Simulation summary

compound  system  functional  remark  result
Si(100)(2×1)-H, one H atop each dimer atom  etch step Cl2(g) → Cl (held as an anion, near the surface but with no covalent bond to it) + Cl (on a further Si and a further Si), with the surface's Si-Si parted (the first reaction of Cl2 near the Si-Si back bond of (*Si)2SiCl2; once the site has reacted with 1 HCl), 1.18 nm² surface cell  transition-state theory on RPBE//r2SCAN+rVV10  r2SCAN+rVV10 missed its lab check on barriers; a lower path may exist; another bond may react more easily  log10 of the reaction rate per free site (s⁻¹) from the gas at 1 Torr and 25 °C -11.8; log10 of the reaction rate per free site (s⁻¹) from the gas at 1 Torr and 250 °C -5.8; log10 of the reaction rate per free site (s⁻¹) from the gas at 1 Torr and 600 °C -2.5
otherwise H-covered Si(110)  reaction SiH4(g) → SiH3* + H* (dissociative adsorption; SiH3 goes to the Ge atom and H to the Si atom) at two bonded surface atoms (bare Si and bare Ge), 1.25 nm² cell  transition-state theory on HSE06-D3(BJ)//r2SCAN+rVV10 with a CCSD(T) cluster correction  r2SCAN+rVV10 missed its lab check on barriers  log10 of the reaction rate per free site in s⁻¹ from the gas at 1 Torr and 400 °C 0.2; log10 of the reaction rate per free site in s⁻¹ from the gas at 1 Torr and 600 °C 0.8; log10 of the reaction rate per free site in s⁻¹ from the gas at 1 Torr and 800 °C 1.2; log10 of the reaction rate per free site in s⁻¹ from the gas at 1 Torr and 1000 °C 1.5; lg(k/s⁻¹), adsorbed state → TS, at 400 °C 7.7; lg(k/s⁻¹), adsorbed state → TS, at 600 °C 8.6
α-cristobalite SiO$_2$(101) with 2.4 -OSi(CH3)3 nm⁻² and 2.4 OH nm⁻²  etch step (*O)Si(CH3)3 + H2O(g) → (*O)Si(CH3)2(OH) + CH4(g) (H2O replacing CH3), 1.63 nm² surface cell  transition-state theory on rev-vdW-DF2//r2SCAN+rVV10  r2SCAN+rVV10 missed its lab check on barriers  log10 of the reaction rate per free site (s⁻¹) from the gas at 1 Torr and 250 °C -12.6; log10 of the reaction rate per free site (s⁻¹) from the gas at 1 Torr and 600 °C -6.7; log10 of the rate coefficient in s⁻¹ for crossing the activation barrier from the adsorbed state, 25 °C -23.8; log10 of the rate coefficient in s⁻¹ for crossing the activation barrier from the adsorbed state, 250 °C -8.2; log10 of the rate coefficient in s⁻¹ for crossing the activation barrier from the adsorbed state, 600 °C 0.1
β-Si$_3$N$_4$(0001) with surface densities of 6.0 NH$_2$/nm² and 6.0 NH/nm²  etch step (*N)2SiF2 + H(g) → (*N)SiF2• + *NH (H• breaking the Si-N back bond, from the N side; once the site has reacted with 1 HF; the site also has a dative bond to *NH2), 1.50 nm² surface cell  transition-state theory on RPBE//r2SCAN+rVV10  r2SCAN+rVV10 missed its lab check on barriers; semilocal DFT tends to lower or remove radicals' barriers  log10 of the reaction rate per free site (s⁻¹) from the gas at 1 Torr and 25 °C -7.5; log10 of the reaction rate per free site (s⁻¹) from the gas at 1 Torr and 250 °C -2.3; log10 of the reaction rate per free site (s⁻¹) from the gas at 1 Torr and 600 °C 0.5